| Crystal | Case | Functional | Remark | Result |
|---|---|---|---|---|
| bare molybdenum(110) | reaction C4H7O* + H2 → C4H8O + H* at a full inhibitor layer of butanoic acid (bound by nPrCOOH → C4H7O* + O* + ½ H2; 3.9 per nm²), 1.54 nm² surface unit cell | rev-vdW-DF2//r²SCAN+rVV10 | r2SCAN+rVV10 missed its lab check on layers' densities and losses | ΔE_rxn (separated reactants → adsorbed products) -0.26 eV; overall reaction energy, separated reactants to separated products 1.28 eV; reaction energy from the separated reactants to the separated products, with the surface annealed 1.08 eV; energy of desorption of the volatile product 1.54 eV |
| amorphous HfO2 surface bearing 6.7 OH groups per nm² | reaction [C6H6N]* + Hf(OiPr)4 → OiPr* + [C6H6N]Hf(OiPr)3 (Hf(OiPr)4 = tetraisopropoxohafnium) at a full inhibitor layer of aniline (bound by aniline + OH* → C6H6N* + H2O; 4.2 per nm²), 1.19 nm² surface unit cell | optB88-vdW//r²SCAN+rVV10 | not checked against measurements; crowded by its periodic images; from a constrained structure, not a true saddle; one patch of a glass that a learned potential made | activation barrier relative to the adsorbed state 1.72 eV |
| bare copper(111) | reaction TiI4 → TiI3* + I*, 0.88 nm² surface unit cell | rev-vdW-DF2//r²SCAN+rVV10 | not checked against measurements | ΔE_rxn (separated reactants → adsorbed products) -2.32 eV |
| clean (100) surface of TiN | Mo(CO)6 adsorbed on a full inhibitor layer of (dimethylamino)dimethyl(octyl)silane (bound by SiMe2(nOct)(NMe2) → SiC12H28N* + ½ H2; 1.1 per nm²), 1.78 nm² surface unit cell | optB88-vdW//r²SCAN+rVV10 | not checked against measurements | energy change on adsorption of the intact molecule (negative if bound) -1.01 eV |
| amorphous SiO2 with 4.1 OH per nm² | bis(1-dimethylamino-2-propoxo)copper adsorbed, 1.45 nm² cell | r²SCAN+rVV10 | one patch of a glass that a learned potential made; the slab has a lower form | adsorption-induced dipole moment per cell, positive if its positive end points away from the surface 0.88 e Å; ΔZPE for adsorption 0.02 eV; harmonic entropy change of adsorption, ΔS_ads(250 °C, 1 bar) -232 J/(mol K) |
| bare Ru(0001) | reaction Ru(acac)2(CO)2 → Ru(acac)(CO)2* + acac* (Ru(acac)2(CO)2 = bis(acetylacetonato)dicarbonylruthenium) at a full inhibitor layer of acetic acid (bound by AcOH → C2H3O2* + ½ H2; 7.6 per nm²), 1.57 nm² cell, gas at 10 Pa | transition-state theory on rev-vdW-DF2//r²SCAN+rVV10 | not checked against measurements; a surface atom is drawn up, over an unknown barrier; from a constrained structure, not a true saddle; the final products' energy is unknown; with estimated vibrations | log10 of the net rate per site in s⁻¹ at 150 °C, ignoring competing reactions -88.0; log10 of the net rate per site in s⁻¹ at 250 °C, ignoring competing reactions -71.9; log10 of the net rate per site in s⁻¹ at 350 °C, ignoring competing reactions -60.9 |
| amorphous Al2O3 surface bearing 7.2 OH groups per nm² | reaction O-[C4H11Si]* + MoO2Cl2 → O-MoOCl2(O[C4H11Si])* at a full inhibitor layer of butylsilane (bound by SiH3(nBu) + H* → SiC4H11* + H2; 2.7 per nm²), 1.11 nm² surface unit cell | r²SCAN+rVV10 | not checked against measurements; one patch of a glass that a learned potential made; the slab has a lower form | ΔE_rxn (separated reactants → adsorbed products) -1.04 eV |
| bare cubic TaN(100), distorted | reaction Ru(EtCp)(dmpd) → Ru(EtCp)* + dmpd* (Ru(EtCp)(dmpd) = (2,4-dimethylpentadienyl)(ethylcyclopentadienyl)ruthenium), 1.54 nm² cell, gas at 10 Pa | transition-state theory on rev-vdW-DF2//r²SCAN+rVV10 | this method missed its lab check on sticking probabilities; a higher saddle may lie on the way; a structure isn't fully relaxed; an unconfirmed saddle; crowded by its periodic images; its electronic state is in doubt; the adsorbed molecule has a nearly broken bond; the ideal slab's distortion is peculiar to this cell; with estimated vibrations | log10 k_fwd (k_fwd in s⁻¹, adsorbed reactant) at 250 °C -3.0 |
| bare tungsten(110) | tetraisopropoxohafnium adsorbed on a full inhibitor layer of aniline (bound by aniline → C6H6N* + ½ H2; 2.7 per nm²), less one molecule per cell,, 1.48 nm² surface unit cell | transition-state theory on r²SCAN+rVV10 | not checked against measurements; with estimated vibrations | Arrhenius activation energy for molecular desorption (250 °C) 1.52 eV; log10(A_des / s⁻¹) for molecular desorption at 250 °C 22.6; log10 of the molecular desorption rate constant in s⁻¹ at 150 °C 4.4; log10 of the molecular desorption rate constant in s⁻¹ at 250 °C 7.9; log10 of the molecular desorption rate constant in s⁻¹ at 350 °C 10.3 |
| Si0.5Ge0.5(100), with OH on each dimer's Si and H on its Ge, on alternate sides of the row | reaction O-H* + HfCl4 → O-HfCl3* + HCl at a full inhibitor layer of (dimethylamino)trimethylsilane (bound by SiMe3(NMe2) + H* → SiC3H9* + C2H7N; 3.3 per nm²), less one molecule per cell,, 1.22 nm² cell | r²SCAN+rVV10 | one random arrangement of the alloy | transition-state H–Cl distance (reacting atoms) 1.39 Å; transition-state Hf–O distance (reacting atoms) 2.00 Å; transition-state O–H distance (reacting atoms) 1.49 Å; transition-state Hf–Cl distance (reacting atoms) 2.74 Å |
| amorphous MoO3 with 4.1 OH/nm² (model of the native oxide on Mo) | reaction O-H* + Ru(tmm)(CO)3 → O-Ru(CO)3(tmm·H)* (Ru(tmm)(CO)3 = tricarbonyl(trimethylenemethane)ruthenium) at a full inhibitor layer of pyridine (bound by pyridine → C5H4N* + H*; 2.0 per nm²), in-plane cell area 1.46 nm², pressure of the gas 10 Pa | transition-state theory on optB88-vdW//r²SCAN+rVV10 | not checked against measurements; a structure isn't fully relaxed; from a constrained structure, not a true saddle; its electronic state is in doubt; one patch of a glass that a learned potential made; with estimated vibrations | lg(k_rev/s⁻¹), T = 250 °C 4.7 |
| bare C54-TiSi2(001) | H2O adsorbed on a full inhibitor layer of butylphosphonic acid (bound by BuPO3H2 → PC4H10O3* + H*; 3.8 per nm²), 1.57 nm² cell | transition-state theory on r²SCAN+rVV10 | this method missed its lab check on layers' densities and losses; includes a rearrangement of the surface; the slab has a lower form | Arrhenius activation energy for molecular desorption (250 °C) 0.81 eV; log10(A_des / s⁻¹) for molecular desorption at 250 °C 16.8; log10 of the molecular desorption rate constant in s⁻¹ at 150 °C 7.1; log10 of the molecular desorption rate constant in s⁻¹ at 250 °C 8.9; log10 of the molecular desorption rate constant in s⁻¹ at 350 °C 10.2; log10 of the molecular desorption rate constant in s⁻¹ at 450 °C 11.1 |